Simulation summary

r²SCAN gives an O atom (bonded to 1 In, 1 Ga and 1 Zn; 3.25 Å from the defect) at an O vacancy (charge +2; the missing O was bonded to 1 In, 1 Ga and 2 Zn; nearest metals Ga at 2.0 Å, Zn at 2.1 Å, Zn at 2.2 Å, In at 2.4 Å and Ga at 3.5 Å) in amorphous form of InGaZnO<sub>4</sub> (remark: such values missed their lab check; a learned potential made the glass) a C_Q(¹⁷O) of 3.98 MHz and a η<sub>Q</sub> of 0.37.